Computed values

When SiGe (F-43m) with Al replacing 3.7% of the Si atoms (8.7×10²⁰ cm⁻³) (ordered-alloy model without spin-orbit coupling, periodic arrangement of neutral dopant atoms, undoped bulk r2SCAN cell dimensions) is calculated with DFT-r2SCAN (remark: the same calculation in HSE06 missed its lab check), the optical effective mass m*_opt (undoped host, rigid bands, same hole concentration) is 0.325 m_e and the rigid-band unscreened plasma energy of the pristine host at equal hole density is 1.92 eV.
We ran r2SCAN on r2SCAN+rVV10 geometries on 2H-MoSe2 (P63/mmc) with As on 6.25% of the Se sites (2.0×10²¹ cm⁻³) (bulk layered crystal, periodic array of neutral dopants, at the undoped r2SCAN+rVV10 lattice, no spin-orbit coupling) (remark: the same calculation in HSE06 missed its lab check; the sampled k-points may miss some valleys) and found that its optical mass m_opt with the acceptors replaced by host atoms and jellium at the same hole count is 1.07 m_e and its unscreened plasma frequency ħω_p (undoped host, same hole density, compensating jellium) is 1.61 eV.
We ran r2SCAN on r2SCAN+rVV10 geometries on 2H-MoSe₂ (space group P63/mmc) doped with 2.0×10²¹ cm⁻³ niobium occupying 12.5% of the molybdenum sites (layered crystal in bulk form, neutral dopant superlattice, r2SCAN+rVV10 cell parameters of the undoped host, SOC excluded) (remark: the same calculation in HSE06 missed its lab check) and found that its optical effective mass m*_opt (undoped host, rigid bands, same hole concentration) is 1.05 m_e and its rigid-band unscreened plasma energy of the pristine host at equal hole density is 1.63 eV.
We ran LAK on r2SCAN+rVV10 geometries on 2H-phase MoS₂ (P63/mmc) with 1% As-for-S substitution (dopant concentration 3.7×10²⁰ cm⁻³) (layered crystal in bulk form, neutral dopant superlattice, r2SCAN+rVV10 cell parameters of the undoped host, SOC excluded) (remark: the same calculation in HSE06 missed its lab check) and found that its optical effective mass m*_opt (undoped host, rigid bands, same hole concentration) is 0.780 m_e and its rigid-band unscreened plasma energy of the pristine host at equal hole density is 0.808 eV.
We ran DFT-r2SCAN on 4H-SiC (P63mc) at a substitutional N doping level of 3.8×10²⁰/cm³ (0.781% of C lattice sites) (dopants: neutral and periodic, site: hexagonal, neighbors: 4 Si, lattice: undoped r2SCAN, site symmetry: 3m, SOC: off) (remark: the same calculation in HSE06 missed its lab check; another form is close in energy, and other methods may prefer it) and found that its Drude effective mass of the dopant-free host with as many conduction electrons, modelled with rigid bands is 0.407 m_e and its unscreened plasma energy Ep for an equal density of conduction electrons in the frozen band structure of the undoped crystal is 1.13 eV.
We ran LAK on r2SCAN geometries on SiGe (F-43m) with Bi replacing 1.56% of the Si atoms (3.7×10²⁰ cm⁻³) (ordered-alloy model without spin-orbit coupling, periodic arrangement of neutral dopant atoms, undoped bulk r2SCAN cell dimensions) (remark: the same calculation in HSE06 missed its lab check) and found that its Drude effective mass of the dopant-free host with as many conduction electrons, modelled with rigid bands is 0.338 m_e and its unscreened plasma energy Ep for an equal density of conduction electrons in the frozen band structure of the undoped crystal is 1.22 eV.
We ran TASK on r2SCAN+rVV10 geometries on 2H-phase MoS₂ (P63/mmc) with 2% Ta-for-Mo substitution (dopant concentration 3.7×10²⁰ cm⁻³) (layered crystal in bulk form, neutral dopant superlattice, r2SCAN+rVV10 cell parameters of the undoped host, SOC excluded) (remark: the same calculation in HSE06 missed its lab check) and found that its optical effective mass m*_opt (undoped host, rigid bands, same hole concentration) is 0.752 m_e and its rigid-band unscreened plasma energy of the pristine host at equal hole density is 0.823 eV.
We ran HSE06 on r2SCAN geometries on P-4m2 Si₃Ge with 7.5×10²⁰ B atoms/cm³ occupying 2.08% of the Si positions (ordered alloy, periodic array of neutral dopants, site beside 4 Si, at the undoped r2SCAN lattice, site symmetry -42m, no spin-orbit coupling) (remark: this method missed its lab check; another form is close in energy, and other methods may prefer it) and found that its optical effective mass m*_opt (undoped host, rigid bands, same hole concentration) is 0.348 m_e and its rigid-band unscreened plasma energy of the pristine host at equal hole density is 1.73 eV.